DFT results

1. rhombohedral ordered Sc2Se1.5Te1.5 (space group R-3m): HSE06+D3 calculated lowest direct bandgap 1.952 eV
2. monoclinic C11H7N (space group P21), +2.25% (001) biaxial strain, out-of-plane dimension fixed: HSE06+D3(BJ) calculated lowest direct bandgap 3.523 eV, directionally averaged hole effective mass (harmonic mean) 2.786 m_e
3. monoclinic PtCdSr3O6 (space group C2/c), with the lattice vectors of Sr3CuPtO6: r2SCAN calculated lowest direct bandgap 2.916 eV
4. CdSc2O4 (space group P-42m): WC calculated lowest direct bandgap 2.880 eV
5. SiC2N4 (space group Pn-3m): B1WC calculated lowest direct bandgap 5.614 eV
6. ScGeBiTe4, two-dimensional structure, +0.75% in-plane biaxial strain: HSEsol calculated lowest direct bandgap 1.217 eV
7. cubic Hf3N4, +3% (110) biaxial strain, out-of-plane dimension fixed: GW (G₀W₀@PBEsol) calculated lowest direct bandgap 1.730 eV; vs observed: unstrained Hf3N4 (cubic (c-Hf3N4), I-43d): band gap 1.8 eV
8. ZrS3 (space group Cmcm), at 4.5 GPa: B1WC calculated lowest direct bandgap 1.634 eV; vs observed: ZrS3 (ZrSe3 type, P21/m) at ambient pressure: smallest direct gap 2.57 eV (single crystal, E perpendicular to b, optical absorption)
9. orthorhombic ordered SnSe0.75Te0.25 (space group Cmmm), under biaxial strain of -1.2% in the (010) plane: r²SCANh calculated lowest direct bandgap 0.220 eV
10. triclinic CuAg2PO4 (space group P1), +0.8% [001] uniaxial strain: ωB97X calculated lowest direct bandgap 7.215 eV
11. Ti4Rh4Sb3As (space group P-43m): r2SCAN calculated lowest direct bandgap 0.935 eV
12. Ba2BiBr (space group R-3m), -3% biaxial strain in the (0001) plane: DD-RSH-CAM calculated lowest direct bandgap 1.548 eV
13. tetragonal AgRb2Br7 (space group I4/mmm): MS-PBEl calculated lowest direct bandgap 0.975 eV
14. rhombohedral Ge6SnTe8 (space group R-3), under +2.25% shear between [11-20] and [0001]: HSE06 calculated lowest direct bandgap 0.499 eV
15. rhombohedral HgPb3Te4 (space group R-3m): AM05 (remark: doubtful: the gap is so narrow that the bands may be crossed or inverted) calculated lowest direct bandgap 0.711 eV
16. tetragonal K2GeBr4 (space group I4/mmm): HSE06 calculated lowest direct bandgap 1.683 eV, directionally averaged hole effective mass (harmonic mean) 0.166 m_e
17. C6H10Cl4N4Pt (space group P-1), at 3 GPa: M05 calculated lowest direct bandgap 5.336 eV
18. rhombohedral TaCsBr6 (space group R-3): HSE06 calculated lowest direct bandgap 2.693 eV
19. rhombohedral AlGa2B2P5 (space group R3m), +2% [0001] uniaxial strain, lateral dimensions fixed: TM calculated lowest direct bandgap 0.990 eV
20. Ga4Al2PSb5 (space group P3m1), +1.5% uniaxial strain along [1-100]: HSEsol calculated lowest direct bandgap 0.287 eV
21. Y2C3N6 (space group C2/m), -2.4% biaxial strain in the (001) plane: HSE06 calculated lowest direct bandgap 3.726 eV
22. rutile SnO2, under +0.75% shear between [110] and [001]: GW (G₀W₀@PBEsol) calculated lowest direct bandgap 2.681 eV; vs observed: unstrained SnO2 (rutile, P42/mnm): band gap 3.7 eV
23. monoclinic ordered In0.75Ga0.25S (space group Cm), under biaxial strain of +2% in the (100) plane: TPSSh calculated lowest direct bandgap 1.169 eV
24. tetragonal ordered MgSn0.5Si0.5N2 (space group I-42m), -0.5% [001] uniaxial strain: LDA calculated lowest direct bandgap 1.951 eV
25. monoclinic Ge2HCl5 (space group P21/c): DD-RSH-CAM calculated lowest direct bandgap 7.442 eV
26. GaBPAs (space group R3m), +2.4% biaxial strain in the (0001) plane, other dimensions held: r2SCAN calculated lowest direct bandgap 1.156 eV
27. tetragonal Cs2TeCl2Br4 (space group I4/mmm): PBEsol calculated lowest direct bandgap 2.329 eV
28. trigonal ordered Cd0.375Hg0.625S0.875Se0.125 (space group P3m1): HSE06 calculated lowest direct bandgap 0.362 eV
29. C18H4Br4N4S4 (space group P-1): r²SCAN+D3(BJ) calculated lowest direct bandgap 1.488 eV
30. tetragonal SnZnRb2Te4 (space group I-42m), -1% [001] uniaxial strain: sX-LDA calculated lowest direct bandgap 1.537 eV, directionally averaged hole effective mass (harmonic mean) 0.687 m_e
31. trigonal Bi2CaO6 (space group P-31m), under biaxial strain of +1% in the (10-10) plane: TM calculated lowest direct bandgap 1.711 eV
32. monoclinic CdSr2O2I2 (space group C2/m): DSH calculated lowest direct bandgap 5.382 eV